First-principles data

Formula, System, Functional, Remark, Calculated band gap (counting any defect levels) [eV]
antipolar orthorhombic Pbca Hf0.5Zr0.5O2 with an aluminum cation fraction of 12.5% and a compensating oxygen-vacancy concentration of 3.12% of O sites, "in-plane lattice fixed to the polar phase's (001) plane at 0% biaxial strain, most stable orientation of this phase, one Hf14Zr14Al4O62 special quasirandom structure", HSE06 on r2SCAN+rVV10 geometries, not checked against measurements, 5.33